Simulation summary

TlNdS2 (R-3m) was studied in r2SCAN+rVV10 (remark: 4f moments left out), where its net magnetic moment equals 0.00 μB per atom.
A (0 1 0)-oriented surface of Ba₂WO₃F₄ (Cc, monoclinic) was studied in r2SCAN+rVV10, where its surface energy equals 0.64 J/m².